Computed values

Task: estimate the HSE06 + spin-orbit coupling result for the B-on-Si defect in atomic layer 2 (site 1, next to 4 Si atoms) of the Si/amorphous Ni$_{0.50}$Si$_{0.50}$ junction, sample 1.
Answer: ΔE$_{seg}$ (bulk reference) -0.64 eV and electron SBH shift 0.244 eV

Task: estimate the PET-MAD (a learned potential) result for H migration along the Si⁰–Si²⁺–O path at the Si(001)/SiO$_{2}$ interface (model A, entry 20, Si–Si distance 2.36 Å, Si–O–Si angle 139°).
Answer: migration barrier height ΔE$_{m}$ 1.62 eV

Task: estimate the DFT-r2SCAN result for the B-on-Si defect in atomic layer 3 (site 1, next to 4 Si atoms) of the Si/amorphous Ti$_{0.50}$Si$_{0.50}$ junction, sample 11.
Answer: volume change on adding the dopant -11.9 Å³, energy left over after taking out the dopant atom 0.00088 eV and unrecovered volume change after removing the dopant (magnitude) 0.19 Å³

Q: What does DFT-r2SCAN give for a (31-40) grain boundary in Ru with S in hole 1 and O in hole 3?
A: The grain boundary segregation energy per defect is -1.94 eV, the grain boundary excess energy is 0.453 J/m^2, the grain-boundary free volume is 0.728 Å and the grain boundary specific resistivity is 1.072 fΩ m².

Q: What does r2SCAN (our DFT code, on a learned potential's structure, mesh ang: 32) give for a Σ = 11 (113) CSL boundary in copper (2-fold simulation cell) with O in place of the tightly packed Cu atom and S inserted in void 2?
A: The grain boundary segregation energy per defect is -0.33 eV and the grain boundary excess energy is -0.13 J/m^2.

Q: What does the mean of r2SCAN and BEEF-vdW give for O/Al(1 ML)/Os/Ir(111)?
A: The E$_{ads}$(O) at 1/4 ML is -4.84 eV, the E$_{ads}$(O) from 1/4 to 1/2 ML is -4.78 eV, the differential O adsorption energy from 1/2 to 1 ML is -4.92 eV, the Φ(1/4 ML) − Φ(clean) is 0.28 eV, the perpendicular O vibrational frequency at 1/4 ML is 480 cm-1 and the ΔE for exchanging the top two layers in the presence of oxygen is 0.97 eV/atom.

Q: What does DFT-HSE06 give for the Mg diffusion jump via O-Sn-O, with Sn occupying the Si⁴⁺ site, in SiO$_{2}$/Si(110) interface model B (around site 20, ∠Si-O-Si = 138° and 142°)?
A: The formation energy referenced to the atom in crystalline Si is -5.94 eV.

Q: What does HSE06 (VASP, unrelaxed, k points: 2) give for boron incorporated in the film on the germanium site surrounded by 5 titanium and 3 germanium atoms (site 5) in sample 3 of germanium contacted with amorphous Ti$_{0.50}$Ge$_{0.50}$?
A: The ΔE$_{seg}$ (bulk reference) is -0.26 eV and the electron SBH shift is 0.047 eV.

Q: What does HSE06 + spin-orbit coupling give for the S-on-Si defect in atomic layer 2 (site 1, next to 4 Si atoms) of the Si/amorphous Ti$_{0.50}$Si$_{0.50}$ junction, sample 19?
A: The ΔE$_{seg}$ (bulk reference) is -2.37 eV and the electron SBH shift is -0.360 eV.

Task: estimate the LDA (VASP, on a learned potential's structure, mesh ang: 32) result for a Σ3(111) grain boundary in Rh with Cl in hole 1.
Answer: grain boundary segregation energy per defect -2.03 eV

Q: What does r2SCAN (our DFT code, lead ang: 30, mesh ang: 32, transmission mesh ang: 130) give for a Σ5(310) Co grain boundary with P at interstitial site 2 and C at the loose substitutional site?
A: The grain boundary specific resistivity is 1.021 fΩ m².

Task: estimate the HSE06 + spin-orbit coupling result for wide sample 3 of an amorphous Ti$_{0.50}$(Si,Ge)0.50 contact to Si$_{0.5}$Ge$_{0.5}$ with S inserted in a void within the film (site 1, next to 1 Ti, 3 Ge and 3 Si).
Answer: ΔE$_{seg}$ (bulk reference) -2.37 eV and electron SBH shift -0.07 eV